First-principles data

When an Al atom occupying a Hg lattice site (AlHg) in mercury tungstate (C2/c, no. 15) (1 in 4) is calculated with DFT-LDA (remark: doubtful: it includes the strain energy of another functional's geometry), the substitutional energy is -4.05 eV.

When Y3TaO7 (Cmcm, no. 63) is calculated with HSE06 hybrid DFT, the calculated largest energy gap near the Fermi level is 5.203 eV and the calculated energy separation between the highest filled and lowest empty states is 5.203 eV.

We ran DFT (PBEsol) on Bi substituting for Sb in Au7AgIn2Sb2 (C2/m) (1 in 4) and found that its DOS within ~0.4 eV of EF is 0.397 states/eV per atom.

When a BaMnP2Se8(10-10) slab (P-3, no. 147) (10.5 Å film) is calculated with EV93, the magnetization M is 0.25 μB/atom.

When the (10-10) surface of C14 Laves phase ScTc2 (P63/mmc) (9.0 Å film) is calculated with HSE06 hybrid DFT (remark: doubtful: it includes the strain energy of another functional's geometry), the γ_surf is 2.25 J m⁻².

When a Ni3CuAl2(100) slab (Cmmm, no. 65) (6.9 Å film) is calculated with HSE12s (remark: doubtful: it includes the strain energy of another functional's geometry), the γ_surf is 2.09 J m⁻².

We ran PBEsol+SOC on a SrAgCrTe3(001) slab (P21/m, no. 11) (9.4 Å film) (remark: doubtful: it includes the strain energy of another functional's geometry) and found that its γ_surf is 0.43 J m⁻².

We ran HSE06 hybrid DFT on a Pt4Ni(110) slab (I4/m, no. 87) (4.3 Å film) (remark: doubtful: it includes the strain energy of another functional's geometry) and found that its γ_surf is 2.13 J m⁻².

When a slab model of the (001) surface of LaIrGe2 (about 9 Å thick, with Cu for the outermost Ir) is calculated with HSE06 hybrid DFT, the calculated band-gap energy is 0.00 eV.

We ran rev-vdW-DF2 on a Ba2Y2Bi2S(100) slab (I4/mmm, no. 139) (7.7 Å film) (remark: doubtful: it includes the strain energy of another functional's geometry) and found that its γ_surf is 0.67 J m⁻².

We ran HSE06 hybrid DFT on Mn3Ga2Al2 (C2/m, no. 12) and found that its calculated band-gap energy is 0.00 eV.

When a vacancy-ordered double perovskite cesium hafnium bromide(111) slab (18.7 Å film) is calculated with HSE06 hybrid DFT, the valence band maximum below the vacuum level is 7.05 eV.

We ran PBEsol+DMFT on a slab model of the (100) surface of SrCuO2 (about 9 Å thick, with Zn for the outermost Cu) and found that its largest lasting magnetic moment of any d shell in the paramagnetic regime is 0.381 μB, its largest equal-time local magnetic moment of any d shell is 0.902 μB and its ratio of the quasiparticle effective mass to the band mass is 1.645.

We ran r2SCAN meta-GGA on Ru substituting for Nb (next to 2 Au and 12 Nb) in Nb3Au2 (I4/mmm) (1 in 15) and found that its DOS within ~0.4 eV of EF is 0.609 states/eV per atom.

We ran HSE06 hybrid DFT on a HfZrBiSb(11-20) slab (P-3m1, no. 164) (4.1 Å film) and found that its calculated band-gap energy is 0.00 eV.

When an ultrathin sheet of Pt4S3Se3Te2 (Cm, no. 8) (2 layers) is calculated with r2SCAN+SOC (remark: doubtful), the work function φ is 5.30 eV.

When Cs3InF4 (R3m, no. 160) is calculated with r2SCAN meta-GGA, the formation energy is -2.66 eV/atom.

When the (100) surface of LaScP (I4/mmm) (4.2 Å film) is calculated with r2SCAN meta-GGA, the avg. NN distance rNN is 2.758 Å, the z_max − z_min of the slab's atomic positions is 3.159 Å and the closest atom–atom distance is 2.634 Å.

When BaIn3Bi2 (C2/m, no. 12) is calculated with HISS, the calculated band-gap energy is 0.00 eV.

When an ultrathin sheet of Pd2Te2SeS (P3m1, no. 156) (1 layer) is calculated with DFT-LDA, the DOS within ~0.2 eV of EF is 0.396 states/eV per atom.

When BaMgBiH (P4/nmm) is calculated with PET-OMAD-S (machine-learned potential), the formation energy is -0.66 eV/atom.

When Nb2Ni (I4/mcm, no. 140) is calculated with OFR2, the DOS within ~0.2 eV of EF is 1.167 states/eV per atom.

We ran r2SCAN meta-GGA on the (11-20) surface of PdSnSe2 (R-3m) (3.9 Å film) and found that its calculated band-gap energy is 0.00 eV.

When a TiTa5W6(001) slab (Immm, no. 71) (20.3 Å film) is calculated with r2SCAN+SOC, the work function φ is 4.91 eV.